- TiRu4Ga5 (Cmmm): DFT-r2SCAN density 9.55 g/cc, formation energy with respect to competing phases 31 meV/atom, cohesive energy of the solid 4.91 eV per atom, D(EF) 0.37 per eV per atom
- AgIn3P2Te2 (P-4m2): r2SCAN+rVV10 calculated electronic band gap 0.33 eV
- Ta3P (I-42m): r2SCAN+rVV10 calculated electronic band gap 0.00 eV
- ScO(OH) (I4/m): DFT-HSE06 calculated electronic band gap 4.77 eV